First-principles data

According to PBE0-D3(BJ), the gas-phase reaction BCl2(hfac) → BCl2 + hfac (hfac: hexafluoroacetylacetonato) has a B-L bond length in the reactant (L = leaving ligand, bound through O) of 1.516 angstrom, a Σ(Wiberg-Mayer bond orders) to the leaving ligand of 1.42, an atoms-in-molecules (AIM) charge on the leaving ligand in the reactant of -0.81 e and an unrelaxed electronic dissociation energy of 601 kJ/mol.
According to PBE0-D3(BJ), the gas-phase reaction BMe3(thf) → BMe3 + THF (thf: tetrahydrofuran) has a B-L bond length in the reactant (L = leaving ligand, bound through O) of 1.746 angstrom, a Σ(Wiberg-Mayer bond orders) to the leaving ligand of 0.49, an inverse compliance constant of the breaking bond of 45 N/m, an atoms-in-molecules (AIM) charge on the leaving ligand in the reactant of 0.05 e and an unrelaxed electronic dissociation energy of 92 kJ/mol.
At the PBE0-D3(BJ) level, the gas-phase reaction B(OtBu)3 → B(OtBu)2 + OtBu shows a B-L bond length in the reactant (L = leaving ligand, bound through O) of 1.365 angstrom, a Σ(Wiberg-Mayer bond orders) to the leaving ligand of 1.08, an inverse compliance constant of the breaking bond of 587 N/m, an atoms-in-molecules (AIM) charge on the leaving ligand in the reactant of -0.79 e and an unrelaxed electronic dissociation energy of 559 kJ/mol.
At the PBE0-D3(BJ) level, the gas-phase reaction BMe2(OMe) → BMe2 + OMe shows a B-L bond length in the reactant (L = leaving ligand, bound through O) of 1.361 angstrom, a Σ(Wiberg-Mayer bond orders) to the leaving ligand of 1.20, an inverse compliance constant of the breaking bond of 617 N/m, an atoms-in-molecules (AIM) charge on the leaving ligand in the reactant of -0.79 e and an unrelaxed electronic dissociation energy of 577 kJ/mol.